Computed values

HSE run on monoclinic HfO2, B interstitial (B_i), net spin 0 μB at charge +1 and 1 μB at charge 0 (remark: one charge is never the lowest (negative U)) finished: generalized coordinate change ΔQ, charge states +1/0 = 2.55 amu^½ Å, largest shift in atomic position between the relaxed +1 and 0 charge states = 0.22 Å